Computed values

Formula  Symmetry  Case  Method  Result
InGaSe2  -  sheet, +3.2% uniaxial strain along a shortest lattice vector  DFT (PBEsol)  lattice parameter a 3.985 Å; cell length b 19.95 Å; mean nearest-neighbor separation 2.521 Å; thickness d from the bottommost to the topmost atom 5.246 Å; shortest bond length from Ga to its first coordination sphere 2.451 Å; longest center-to-vertex distance in the Ga coordination polyhedron 2.605 Å
MgZnCl4  Cmmm  -  RPBE  reciprocal of the direction-averaged inverse hole effective mass 1.820 m₀
Nb2CN  P-3m1  P-3m1 order with 25% unlike pairs  DFT (PBEsol)  cell volume per atom 11 Å3/atom
MoS4Sn  P-6m2, #187  +0.75% (0001) biaxial strain  PET-MAD-S 1.6+D3(BJ) (machine-learned potential)  strain energy E_s 1.758 meV per atom; mean in-plane stress σ_∥ (positive = tensile) 1.847 GPa